formula, space group, method, result
ScNiRhAu, "Pmmm, No. 47", r2SCAN, unsigned quadrupole coupling constant (QCC) of Ni 7.08 MHz; highest pure quadrupole resonance frequency of nickel 3.63 MHz; EFG tensor eigenvalue V_zz for Rh -7.41 ×10²¹ V/m²; asymmetry parameter of the electric field gradient at Rh 0.29
BaIr₂Ga₂, "Fddd, No. 70", r2SCAN, unsigned quadrupole coupling constant (QCC) of Ga 56.1 MHz; highest pure quadrupole resonance frequency of gallium 30.7 MHz
ScTiAl₆, "P6̄m2, No. 187", r2SCAN, unsigned quadrupole coupling constant (QCC) of Ti 5.96 MHz; highest pure quadrupole resonance frequency of titanium 1.28 MHz
Ru₂ZnSi, "Cmcm, No. 63", r2SCAN, unsigned quadrupole coupling constant (QCC) of Zn 7.53 MHz; highest pure quadrupole resonance frequency of zinc 2.25 MHz; EFG tensor eigenvalue V_zz for Si -4.31 ×10²¹ V/m²; asymmetry parameter of the electric field gradient at Si 0.56
Ca₂PtAlO₆, "P2₁/c, No. 14", r2SCAN, unsigned quadrupole coupling constant (QCC) of Al 0.933 MHz; highest pure quadrupole resonance frequency of aluminum 0.271 MHz
TbNiGe, "Pnma, No. 62", r2SCAN, unsigned quadrupole coupling constant (QCC) of Ge 30.4 MHz; highest pure quadrupole resonance frequency of germanium 5.03 MHz
MgHf₂Cu₆, "P6/mmm, No. 191", r2SCAN, unsigned quadrupole coupling constant (QCC) of Hf 296 MHz; highest pure quadrupole resonance frequency of hafnium 63.4 MHz; EFG tensor eigenvalue V_zz for Cu 5.91 ×10²¹ V/m²; asymmetry parameter of the electric field gradient at Cu 0.62; unsigned quadrupole coupling constant (QCC) of Cu 31.4 MHz; highest pure quadrupole resonance frequency of copper 16.7 MHz
MnH₂S₂, "C2/m, No. 12", r2SCAN+rVV10, unsigned quadrupole coupling constant (QCC) of H 0.223 MHz; highest pure quadrupole resonance frequency of hydrogen 0.168 MHz; EFG tensor eigenvalue V_zz for S -3.00 ×10²¹ V/m²; asymmetry parameter of the electric field gradient at S 0.06; unsigned quadrupole coupling constant (QCC) of S 5.03 MHz; highest pure quadrupole resonance frequency of sulfur 2.52 MHz
TiMnRhAl, "I4̄m2, No. 119", r2SCAN, unsigned quadrupole coupling constant (QCC) of Mn 2.28 MHz; highest pure quadrupole resonance frequency of manganese 0.684 MHz; EFG tensor eigenvalue V_zz for Rh 0.68 ×10²¹ V/m²; asymmetry parameter of the electric field gradient at Rh 0.00; EFG tensor eigenvalue V_zz for Al -0.38 ×10²¹ V/m²; asymmetry parameter of the electric field gradient at Al 0.19
NiZrBr₆, "P3̄1m, No. 162", r2SCAN+U+rVV10, unsigned quadrupole coupling constant (QCC) of Zr 8.15 MHz; highest pure quadrupole resonance frequency of zirconium 2.45 MHz; EFG tensor eigenvalue V_zz for Br -18.8 ×10²¹ V/m²; asymmetry parameter of the electric field gradient at Br 0.63; unsigned quadrupole coupling constant (QCC) of Br 140 MHz; highest pure quadrupole resonance frequency of bromine 74.7 MHz
Li2YAsO, P4/mmm, r2SCAN, unsigned quadrupole coupling constant (QCC) of O 1.16 MHz; highest pure quadrupole resonance frequency of oxygen 0.349 MHz
Sc₂MgAu₄In, "R3̄m, No. 166", r2SCAN, unsigned quadrupole coupling constant (QCC) of Mg 1.90 MHz; highest pure quadrupole resonance frequency of magnesium 0.571 MHz; EFG tensor eigenvalue V_zz for In 2.13 ×10²¹ V/m²; asymmetry parameter of the electric field gradient at In 0.00; unsigned quadrupole coupling constant (QCC) of In 39.8 MHz; highest pure quadrupole resonance frequency of indium 6.64 MHz